Simulation summary

Task: estimate the RPBE result for Bi/Ag(100) (single adatom) (remark: the same calculation in r2SCAN+rVV10 missed its lab check on barriers).
Answer: ΔE_hop, easy direction 0.610 eV and Ea (exchange mechanism, adatom with surface atom) 0.579 eV

Task: estimate the r²SCAN ΔSCF on r²SCAN+rVV10 geometries result for a surface Al atom (bonded to 7 Al, and to Si of the adsorbate; 0.3 Å above the adsorbate-free surface's top heavy atom) beside the adsorbed product of the step SiHMe3 → SiMe3* + H* on clean Al(111) surface (at a coverage of 0.91/nm²) (remark: its lab check passed, but had no case like this; the product may have lower forms).
Answer: BE(Al 2p3/2) relative to the Fermi edge with single-line experimental calibration 72.57 eV, Al 2p3/2 chemical shift referenced to the substrate's own Al 2p3/2 line -0.08 eV, initial-state contribution to the substrate-referenced aluminum 2p3/2 binding-energy shift -0.09 eV and Al 2p3/2 final-state shift vs. the substrate line 0.01 eV

Task: estimate the HSE06 on r²SCAN geometries result for a Zn atom (bonded to 4 O; 3.80 Å from the defect) at interstitial H (charge -1; as H on metal; nearest metals Zn at 1.6 Å, Zn at 1.9 Å, In at 2.2 Å, Zn at 3.0 Å and In at 3.4 Å) in amorphous InZnO_x (In/Zn = 1/2) (remark: such values missed their lab check; a learned potential made the glass; usually not the lowest form at this charge).
Answer: ⁶⁷Zn quadrupolar coupling constant C_Q -31.5 MHz

Task: estimate the r²SCAN+rVV10 result for the etch step HCl(g) → Cl (on 3 Pd) + H (on 3 Pd) (HCl breaking its H-Cl bond) on clean Pd(111) surface (surface unit cell of 1.05 nm²) (remark: r2SCAN+rVV10's magnetism here may be an artefact).
Answer: change in zero-point energy on adsorption, before reaction -0.05 eV and change in zero-point energy from the separated reactants to the product 0.01 eV

Q: What does G0W0@ωB97X-D3(BJ)//ωB97X-D3(BJ) give for gaseous Si(NMe2)(OEt) (name: (dimethylamido)(ethoxo)silicon) (remark: not checked against measurements)?
A: The IE of occupied level 15, numbered from the top with degenerate levels merged is 20.4 eV, the IE of occupied level 16, numbered from the top with degenerate levels merged is 20.9 eV, the IE of occupied level 17, numbered from the top with degenerate levels merged is 23.0 eV, the IE of occupied level 18, numbered from the top with degenerate levels merged is 24.1 eV, the IE of occupied level 19, numbered from the top with degenerate levels merged is 27.8 eV and the IE of occupied level 20, numbered from the top with degenerate levels merged is 30.8 eV.

Task: estimate the rev-vdW-DF2//r²SCAN+rVV10 result for adsorbed WCl5 on the clean p(2×2)-reconstructed Si0.5Ge0.5(100) surface with buckled dimers (coverage 0.82 per nm², reacted: split into WCl3 (on Ge) and 2 × Cl (on Si), 2 W-Cl bonds opened) (remark: the same calculation in r2SCAN+rVV10 missed its lab check; one random arrangement of the alloy; other products may be lower).
Answer: reactive adsorption energy from the gas (negative if exothermic) -2.76 eV

Q: What does harmonic transition-state theory on optB88-vdW//rev-vdW-DF2 give for O3* dissociation to O2* + O* on Cl/Rh(111) with 4.0 Cl atoms/nm² (1.01 nm² surface supercell) (remark: the same calculation in rev-vdW-DF2 missed its lab check on clean surfaces' barriers; a stray imaginary mode, so a lower structure may lie near; any barrier to entering the layer is left out; no saddle was found on the path)?
A: The log₁₀ of the reaction probability per gas-surface collision at 300 °C, without blocking by the layer is 0.0.

Q: What does HSE06 give for a C_{O}-Na_{i} pair in α-quartz SiO2 (charge 0, spin 1/2, about C1 symmetry, nucleus: Si with 3 O at 1.61 to 1.62 Å and 1 C at 1.82 Å, 1.82 Å from the atom with the most spin) (remark: the isotropic part lacks core polarization)?
A: The ²⁹Si A-tensor principal component of least magnitude is 42.6 MHz, the ²⁹Si A-tensor principal component of second-largest magnitude is 45.7 MHz and the silicon-29 hyperfine interaction along the principal axis of strongest coupling is 47.0 MHz.

Q: What does PBEsol on rescaled r²SCAN geometries give for an additional C atom in a-Ru72B28 (single amorphous cell, rate-limiting saddle of the minimum-barrier percolation path, nearby Ru at 1.87, 1.91, 1.96 and 2.22 Å, without ZPE correction) (remark: not checked against measurements; for H in metallic glasses such barriers are mostly above the measured ones; a learned potential made the glass)?
A: The permeation barrier per C atom with respect to diamond is 1.96 eV.

Task: estimate the HISS result for the H-decorated N vacancy close to the interface of Si3N4 on Si(001) (d_int = 2.1 Å (in a-Si3N4, from interface #1)) (remark: one site in one model; shallow levels aren't counted; includes a wider rearrangement of the stack; the defect moves or rebonds away from this site).
Answer: stable defect charge state q from VBM to CBM of Si 0.00 e

Task: estimate the RPBE on r²SCAN geometries result for the Zn_{N} defect in hexagonal VN (P-6m2, hexagonal) (remark: not checked against measurements; a structure wasn't relaxed in its final electronic state).
Answer: E_sol(Zn) vs. bulk Zn and N2 8.47 eV

Q: What does r²SCAN ΔSCF on r²SCAN+rVV10 geometries give for a Pt atom (bonded to 4 C, and to 3 Ru of the surface) of intact adsorbed Pt(MeCp)Me3 on O-precovered Ru(0001) (0.25 ML, hcp sites, 2×2) (at a coverage of 0.99/nm²) (remark: not checked against measurements; partly dissociated, with a bond stretched by over 18%; less sure for a transition metal in a compound)?
A: The core-level Pt 4f7/2 binding-energy shift (relative to Pt bonded to 8 C in gaseous Pt(MeCp)Me3, after adding the adsorbate-free surface's work function) is -1.49 eV, the initial-state part of the Pt 4f7/2 shift (relative to Pt bonded to 8 C in gaseous Pt(MeCp)Me3, after adding the adsorbate-free surface's work function) is 1.38 eV and the final-state (screening) part of the Pt 4f7/2 shift (relative to Pt bonded to 8 C in gaseous Pt(MeCp)Me3, after adding the adsorbate-free surface's work function) is -2.87 eV.

Task: estimate the r2SCAN result for V_O in low-density a-InGaZnO4 (5.24 g/cm³) (remark: a learned potential made the glass; not checked against measurements; the RPA puts such levels lower in energy).
Answer: standard deviation across samples of the thermodynamic (+2/0) transition level, each charge state at its most stable site 0.12 eV

Task: estimate the r²SCAN+rVV10 result for the reaction N-H* + Ti(OMe)4 → N-Ti(OMe)3* + MeOH (first ligand exchange) on β-Si3N4(0001) functionalized with 6.0 NH2 and 6.0 NH per square nanometer (1.50 nm² surface cell).
Answer: saddle-point distance R(H···O) of the bond formed in the reaction 1.19 Å, saddle-point distance R(Ti···N) of the bond formed in the reaction 2.06 Å, saddle-point distance R(N···H) of the bond broken in the reaction 1.31 Å, saddle-point distance R(Ti···O) of the bond broken in the reaction 2.21 Å and lower limit of the transition-state imaginary vibrational frequency 920 cm-1

Q: What does r2SCAN give for oxygen interstitial close to the amorphous HfO2/amorphous InGa3Zn2O8 interface (in a-InGa3Zn2O8 0.2 Å from interface 1, nearest neighbours 1 Hf + 1 O + 1 Zn when q = 0, 1 Hf + 1 In + 1 Zn when q = -2) (remark: one site in one model; a metastable level in HSE06; the glass itself may hold the carrier; not converged with the cell's size; the same calculation in HSE06 missed its lab check)?
A: The defect level (0/-1) above EV of a-InGa3Zn2O8 is 1.11 eV.

Task: estimate the HSE06 result for the Bi_{Y} defect in cubic Y2O3 (Ia-3, cubic) (Y site surrounded by 6 O atoms averaging 2.28 Å away, m_tot(q = +1) = 1 μB, m_tot(q = 0) = 0 μB) (remark: one charge is never the lowest (negative U); the host also self-traps holes; such barriers missed their lab check, and real ones can be far lower).
Answer: ΔEb for hole capture, q = 0 (classical, from potential energy curves along the configuration coordinate) 0.14 eV and Marcus barrier for hole capture in charge state 0 0.09 eV